First-principles data

[r2SCAN+SOC] Ag2 Al1 (space group #129), (100) surface, 4.3 Å slab: work function = 4.29 eV
[optB88-vdW] Ag2 Br6 Tc1 (space group #148), isolated sheet, layer count 2: work function = 5.88 eV
[DFT (r2SCAN)] Ag3 Cu1 La4 (space group #123), (110) surface, 13.1 Å slab: work function = 2.84 eV
[HISS] ZrFeSb (space group P63mc), (11-20) surface, 10.8 Å film (remark: doubtful): work function = 4.19 eV
[DFT (PBEsol)] C2 In2 Ta1 Ti3 (space group #156), (112̄0) surface, 7.8 Å slab: work function = 3.61 eV
[DFT (PBEsol)] Pd1 Ta3 (space group #65), (010) surface, 11.0 Å slab: work function = 4.62 eV
[rVV10] Ta4WSe10 (space group Cm), sheet, 2 layers: work function = 5.42 eV
[hybrid DFT (HSE06)] SrMg5In6, (010) film, about 7 Å thick ({110} on the underlying tetragonal axes), with Al for the outermost In: work function = 3.79 eV
[MS0] HfInSe2 (space group R3m), (11-20) surface, 5.4 Å film: work function = 4.11 eV
[DFT (PBEsol)] VPd (space group P4/mmm), (110) surface, 5.6 Å film: work function = 4.61 eV
[DFT (r2SCAN)] Al2 Ni1 Sr1 (space group #160), (112̄0) surface, 4.2 Å slab: work function = 3.62 eV
[MS1] As1 Ba1 Ge1, slab model of the (112̄0) surface, approximately 9 Å thick, with Al on the outermost As sites: work function = 3.35 eV